A neutral Sn-on-Bi antisite in InSnBi (space group P3m1) (27-atom cell, from the pure elements) was studied in OFR2 (remark: doubtful: it includes the strain energy of another functional's geometry), where its E_f equals -0.04 eV. Within HISS, HfTa4Si3 (space group I4/mcm) is found to have a calculated bandgap of 0.00 eV. P substituting for O in Fe2O3 (space group R-3c) (1 in 24) was studied in SOGGA (remark: doubtful: the cells may be in different spin or electronic states, so their differences needn't come from the stated change), where its M_tot per cell equals 49.4 μB. Within HSEsol, rhombohedral Sc₂Te₃(112̄0) (space group #148) (7.0 Å slab) is found to have an ionization energy of 6.10 eV. Within r2SCAN, a manganese dopant on a nickel site (MnNi) (site 4 of 5) in trigonal Co₂Pd₇Ni₅ (space group #156) (6.67% Mn doping) is found to have a DOS within ~0.4 eV of EF of 1.044 states/eV per atom, a spin polarization around the Fermi energy of -64.60 %, a M_tot per cell of 33.81 μB and a highest spin moment of any atom of 3.946 μB. Within r2SCAN-L, a cadmium dopant on an aluminum site (CdAl) (site 2 of 7) in triclinic MoAl₄ (space group #1) (substituted fraction x = 1/24) is found to have a DOS within ~0.4 eV of EF of 0.401 states/eV per atom. tetragonal CaIn₂Ir₄Sn₄(001) (space group #121) (4.8 Å slab) was studied in r2SCAN+SOC, where its work function φ equals 4.61 eV. A chlorine dopant on an oxygen site (ClO) in cubic La₃GaO (space group #221) (substituted fraction x = 1/8) was studied in TM, where its DOS within ~0.4 eV of EF equals 0.712 states/eV per atom.